oxygen vacancy in amorphous indium–zinc oxide (In:Zn atomic ratio 1:1), mean over samples, EF = E_CBM, vs. ½O2 by HSE06 hybrid DFT (remark: a learned potential made the glass; not checked against measurements) -> formation energy of the most stable site plus percolation barrier for migration, charge +2 2.77 eV
H interstitial in 1:4:1 (In:Ga:Zn) amorphous In-Ga-Zn oxide, model 2 (174 atoms/cell), Fermi level at EC, reservoir ½H2 by HSE06 (relaxed in HSE06) (remark: a learned potential made the glass; the activation energy is too high, to judge by measurements) -> formation energy of the most stable site plus percolation barrier for migration, charge +1 0.92 eV
oxygen vacancy in amorphous indium–gallium oxide (In:Ga atomic ratio 1:2), model 3 (180 atoms/cell), Fermi level at EC, reservoir ½O2 by HSE06 hybrid DFT (remark: a learned potential made the glass; not checked against measurements) -> formation energy of the most stable site plus percolation barrier for migration, charge +2 3.67 eV
oxygen vacancy in amorphous gallium–zinc oxide (Ga:Zn atomic ratio 1:1), model 5 (162 atoms/cell), Fermi level at EC, reservoir ½O2 by r2SCAN meta-GGA (remark: a learned potential made the glass; not checked against measurements; a lower path may be missing) -> formation energy of the most stable site plus percolation barrier for migration, charge +2 4.64 eV
O-vacancy defect in amorphous InGaZnO4, mean over samples, EF = E_CBM, vs. ½O2 by HSE06 hybrid DFT (remark: a learned potential made the glass; not checked against measurements) -> formation energy of the most stable site plus percolation barrier for migration, charge +2 3.53 eV
H interstitial in 5:1:3 (In:Ga:Zn) amorphous In-Ga-Zn oxide, model 4 (168 atoms/cell), Fermi level at EC, reservoir ½H2 by r2SCAN meta-GGA (remark: a learned potential made the glass; the activation energy is too high, to judge by measurements) -> formation energy of the most stable site plus percolation barrier for migration, charge +1 -0.09 eV
an O vacancy in amorphous In-Ga-Zn oxide (In:Ga:Zn = 1:1:2), 162-atom sample no. 2, Fermi level at the conduction band minimum, against ½O2 by DD-PBE0 (remark: a learned potential made the glass; not checked against measurements) -> formation energy of the most stable site plus percolation barrier for migration, charge +2 4.51 eV
oxygen vacancy in amorphous gallium–zinc oxide (Ga:Zn atomic ratio 2:1), model 3 (168 atoms/cell), Fermi level at EC, reservoir ½O2 by r2SCAN meta-GGA (remark: a learned potential made the glass; not checked against measurements) -> formation energy of the most stable site plus percolation barrier for migration, charge +2 4.60 eV
interstitial H in amorphous In-Ga oxide (In:Ga = 2:1), 180-atom sample no. 4, Fermi level at the conduction band minimum, against ½H2 by HSE06 hybrid DFT (remark: a learned potential made the glass; the activation energy is too high, to judge by measurements) -> formation energy of the most stable site plus percolation barrier for migration, charge +1 0.11 eV
H interstitial in amorphous In-Zn-O (In:Zn = 1:3), model 5 (153 atoms/cell), Fermi level at EC, reservoir ½H2 by HSE06 hybrid DFT (remark: a learned potential made the glass; the activation energy is too high, to judge by measurements; the highest saddle's energy is only estimated) -> formation energy of the most stable site plus percolation barrier for migration, charge +1 0.15 eV
interstitial H in amorphous In-Ga-Zn oxide (In:Ga:Zn = 1:3:6), mean over samples, Fermi level at the conduction band minimum, against ½H2 by HISS (remark: a learned potential made the glass; the activation energy is too high, to judge by measurements) -> formation energy of the most stable site plus percolation barrier for migration, charge +1 0.87 eV
a-Ga2O3 with interstitial H, model 6 (180 atoms/cell), Fermi level at EC, reservoir ½H2 by DD-PBE0 (remark: a learned potential made the glass; the activation energy is too high, to judge by measurements) -> formation energy of the most stable site plus percolation barrier for migration, charge +1 1.65 eV
H interstitial in 5:1:6 (In:Ga:Zn) amorphous In-Ga-Zn oxide, model 6 (162 atoms/cell), Fermi level at EC, reservoir ½H2 by HISS (remark: a learned potential made the glass; the activation energy is too high, to judge by measurements) -> formation energy of the most stable site plus percolation barrier for migration, charge +1 0.57 eV
H interstitial in 1:1:4 (In:Ga:Zn) amorphous In-Ga-Zn oxide, model 6 (156 atoms/cell), Fermi level at EC, reservoir ½H2 by DD-PBE0 (remark: a learned potential made the glass; the activation energy is too high, to judge by measurements) -> formation energy of the most stable site plus percolation barrier for migration, charge +1 0.63 eV
oxygen vacancy in amorphous indium–zinc oxide (In:Zn atomic ratio 2:1), model 7 (168 atoms/cell), Fermi level at EC, reservoir ½O2 by DD-PBE0 (remark: a learned potential made the glass; not checked against measurements; corrected for the glass's own relaxation) -> formation energy of the most stable site plus percolation barrier for migration, charge +2 3.15 eV
oxygen vacancy in 2:1:1 amorphous In-Ga-Zn oxide (In:Ga:Zn cation ratio), model 1 (171 atoms/cell), Fermi level at EC, reservoir ½O2 by HSE06 (relaxed in HSE06) (remark: a learned potential made the glass; not checked against measurements; corrected for the glass's own relaxation) -> formation energy of the most stable site plus percolation barrier for migration, charge +2 3.62 eV
H interstitial in 2:2:1 (In:Ga:Zn) amorphous In-Ga-Zn oxide, model 5 (168 atoms/cell), Fermi level at EC, reservoir ½H2 by HSE06 hybrid DFT (remark: a learned potential made the glass; the activation energy is too high, to judge by measurements) -> formation energy of the most stable site plus percolation barrier for migration, charge +1 0.13 eV
H interstitial in amorphous In-W-O (In:W = 14:1), model 1 (156 atoms/cell), Fermi level at EC, reservoir ½H2 by HSE06 hybrid DFT (remark: a learned potential made the glass; the activation energy is too high, to judge by measurements) -> formation energy of the most stable site plus percolation barrier for migration, charge +1 -0.04 eV
oxygen vacancy in 3:1:2 amorphous In-Ga-Zn oxide (In:Ga:Zn cation ratio), model 7 (168 atoms/cell), Fermi level at EC, reservoir ½O2 by HSE06 (relaxed in HSE06) (remark: a learned potential made the glass; not checked against measurements) -> formation energy of the most stable site plus percolation barrier for migration, charge +2 3.14 eV
an O vacancy in amorphous In-Zn oxide (In:Zn = 1:5), 150-atom sample no. 5, Fermi level at the conduction band minimum, against ½O2 by HSE06 hybrid DFT (remark: a learned potential made the glass; not checked against measurements; the highest saddle's energy is only estimated) -> formation energy of the most stable site plus percolation barrier for migration, charge +2 3.57 eV
an O vacancy in amorphous In-Ga-Zn oxide (In:Ga:Zn = 3:1:1), 168-atom sample no. 7, Fermi level at the conduction band minimum, against ½O2 by HSE06 hybrid DFT (remark: a learned potential made the glass; not checked against measurements; the highest saddle's energy is only estimated; corrected for the glass's own relaxation) -> formation energy of the most stable site plus percolation barrier for migration, charge +2 2.44 eV
oxygen vacancy in 2:1:2 amorphous In-Ga-Zn oxide (In:Ga:Zn cation ratio), model 6 (161 atoms/cell), Fermi level at EC, reservoir ½O2 by HSE06 hybrid DFT (remark: a learned potential made the glass; not checked against measurements; the highest saddle's energy is only estimated; corrected for the glass's own relaxation) -> formation energy of the most stable site plus percolation barrier for migration, charge +2 3.28 eV
H interstitial in amorphous In-Ga-O (In:Ga = 3:1), model 4 (180 atoms/cell), Fermi level at EC, reservoir ½H2 by HSE06 hybrid DFT (remark: a learned potential made the glass; the activation energy is too high, to judge by measurements) -> formation energy of the most stable site plus percolation barrier for migration, charge +1 -0.05 eV
oxygen vacancy in 1:3:2 amorphous In-Ga-Zn oxide (In:Ga:Zn cation ratio), model 1 (168 atoms/cell), Fermi level at EC, reservoir ½O2 by r2SCAN meta-GGA (remark: a learned potential made the glass; not checked against measurements; corrected for the glass's own relaxation) -> formation energy of the most stable site plus percolation barrier for migration, charge +2 4.01 eV